DFT results

BSE on r²SCAN predicts that Si2O3(CN2) (space group R32) has a nitrogen K-edge XANES linear dichroic signal of 6.47 Mb and an energy of the first N K-edge peak below the conduction band minimum (BSE) of 4.3 eV.